| crystal | space group | lab value | method | remark | formation energy [eV atom⁻¹] |
|---|---|---|---|---|---|
| orthorhombic molybdenum(VI) oxide (MoO₃) | Cmcm, #63 | MoO3 (orthorhombic MoO3 type, Pnma): formation enthalpy = -180.3 kcal/mol (298 K) | rev-vdW-DF2 | - | -2.06 |
| orthorhombic B₇N₂P₃As₂ | Imm2, #44 | - | PET-OMat-S (machine-learned potential) | - | -0.10 |
| hexagonal Al₂NP | P6̄m2, #187 | - | PBE+D4 | doubtful: it includes the strain energy of another functional's geometry | 0.13 |
| tetragonal Pd₂GeSi₂ | I4/mmm, #139 | - | MACE-MPA-0 (machine-learned potential) | doubtful: it relaxed to a cell whose proportions differ from the given one's by over 8% | -0.25 |
| monoclinic Ge₅C | P2/m, #10 | - | SevenNet-l3i5 (machine-learned potential) | - | 0.32 |
| tetragonal BaPdCdGa₂ | P4/nmm, #129 | - | MACE-MPA-0 (machine-learned potential) | - | -0.52 |
| rhombohedral bismuth scandate (BiScO₃) | R3m, #160 | - | GGA-PBE | doubtful: it includes the strain energy of another functional's geometry | -2.32 |
| LuScO3 | C2/m | - | r2SCAN+rVV10 | doubtful: it includes the strain energy of another functional's geometry | -3.93 |
| TaTi4N5 | P-6m2 | - | GGA-PBEsol | - | -1.56 |
| trigonal MnCoPt | P3m1, #156 | - | MACE-MPA-0 (machine-learned potential) | doubtful | -0.07 |
| tetragonal HfSn₃O₆ | P4/mmm, #123 | - | GGA-PBE | doubtful: it includes the strain energy of another functional's geometry | -1.79 |
| cubic Al₂SbAs | F4̄3m, #216 | - | GGA-PBE | doubtful: it includes the strain energy of another functional's geometry | -0.29 |
| TiWRuCu | P4mm | - | PET-OMat-S (machine-learned potential) | - | -0.08 |
| MgGeO2 | Cmc21 | - | rev-vdW-DF2 | - | -1.91 |
| FePtNi6 | Pmm2 | - | GGA-PBE | - | -0.06 |
| tetragonal Ca₂CuAsO₄ | P4/mmm, #123 | - | MACE-MPA-0 (machine-learned potential) | - | -1.86 |
| tetragonal lead hafnate (PbHfO₃) | I4/mcm, #140 | - | DFT-LDA | doubtful: it includes the strain energy of another functional's geometry | -2.97 |
| tetragonal Ag₂HgSnSe₄ | I4̄2m, #121 | - | vdW-DF-C09 | - | -0.13 |
| rhombohedral In₃Al₂P₂As₃ | R3m, #160 | - | AM05 | doubtful: it includes the strain energy of another functional's geometry | -0.28 |
| monoclinic PtPdSi₂ | P2₁, #4 | - | GGA-PBEsol | doubtful: it relaxed to a cell whose proportions differ from the given one's by over 8% | -0.69 |
| trigonal W₂S₃Te | P3m1, #156 | - | DFT-LDA | doubtful: it includes the strain energy of another functional's geometry | -0.75 |
| monoclinic Pt₂Ni₆GeSi₇ | Pm, #6 | - | GGA-PBEsol | doubtful: it includes the strain energy of another functional's geometry | -0.58 |
| cubic germanium monosulfide (GeS) | Fm3̄m, #225 | GeS (Pnma): formation enthalpy = -0.358 eV/atom (298 K) | MACE-MPA-0 (machine-learned potential) | doubtful: it includes the strain energy of another functional's geometry | -0.20 |
| tetragonal BaHfO₂S | P4/mmm, #123 | - | GGA-PBEsol | - | -2.80 |
| rhombohedral chromium disulfide (CrS₂) | R3̄m, #166 | - | MACE-MPA-0 (machine-learned potential) | doubtful: it includes the strain energy of another functional's geometry | -0.49 |
| orthorhombic YSc₂In₂N₅ | Immm, #71 | - | GGA-PBE | doubtful: it includes the strain energy of another functional's geometry | -0.92 |
| rhombohedral ZnGePAs | R3m, #160 | - | GGA-PBE | - | -0.08 |
| monoclinic WMoN₂ | Cm, #8 | - | PET-OMAD-S (machine-learned potential) | - | -0.52 |
| orthorhombic KEuPd₅Zn₅ | Cmm2, #35 | - | PET-OMat-S (machine-learned potential) | - | -0.47 |
| monoclinic Nb₂WVO₈ | C2/m, #12 | - | revPBE | not the ground state; doubtful: it includes the strain energy of another functional's geometry | -2.30 |
| monoclinic MgSnO₂ | Pm, #6 | - | rev-vdW-DF2 | - | -1.96 |
| orthorhombic Pb₂ZrSnO₆ | Amm2, #38 | - | GGA-PBE | doubtful: it includes the strain energy of another functional's geometry | -1.88 |